According to HSE, a C atom (bonded to 3 Si at 1.96 to 1.97 Å; 0.0 Å from the defect's centre; 0.4 Å into the amorphous SiO2 from the interface at the Si face (0001) of 4H-SiC) at a C dangling bond (backed by three Si, a C adatom on the hollow site) (charge 0; spin moment 1 μB; 0.4 Å into the amorphous SiO2 from the interface at the Si face (0001) of 4H-SiC) in a stack of SiO2 on 4H-SiC(0001) and (000-1) (model 4) (remark: one small model of the interface) has an intrinsic-atomic-orbital (IAO) charge of C (ground state) of -0.68 e.